Computed values

MoSiC2 (space group P3m1) (+3% biaxial strain in the (11-20) plane) was studied in LDA, where its DOS within ~0.4 eV of EF equals 0.454 states/eV per atom. Within PBEsol, Co3Ni2Si10 (space group C2/m) (-2% uniaxial strain along [001]) is found to have a DOS within ~0.4 eV of EF of 0.209 states/eV per atom, a total energy per atom referenced to zero strain of 4.786 meV atom⁻¹ and an applied uniaxial stress (σ > 0 for tension) of -6.054 GPa. Within PW91, B2NP (space group P3m1) is found to have a DOS within ~0.4 eV of EF of 0.030 states/eV per atom. Within PBE, Ga3Al3N5As (space group Cm) (+1% biaxial strain in the (001) plane) is found to have a DOS within ~0.4 eV of EF of 0.045 states/eV per atom, a total energy per atom referenced to zero strain of 2.135 meV atom⁻¹ and a ⟨σ∥⟩ (tension positive) of 2.697 GPa. BaAl2Si2 (space group Pnma) (-0.75% biaxial strain in the (001) plane) was studied in PBE, where its DOS within ~0.4 eV of EF equals 0.134 states/eV per atom. TaWMo2Se8 (space group Pmm2) (+3% biaxial strain in the (010) plane, other dimensions held) was studied in PBE (remark: doubtful), where its DOS within ~0.4 eV of EF equals 0.259 states/eV per atom. Within rev-vdW-DF2, TaTiGe2 (space group Immm) is found to have a DOS within ~0.4 eV of EF of 0.486 states/eV per atom. Within PBE+D3(BJ), SbB2As3 (space group P-6m2) (+2% biaxial strain in the (0001) plane, other dimensions held) is found to have a DOS within ~0.4 eV of EF of 0.145 states/eV per atom, a total energy per atom referenced to zero strain of 14.05 meV atom⁻¹ and a ⟨σ∥⟩ (tension positive) of 5.263 GPa.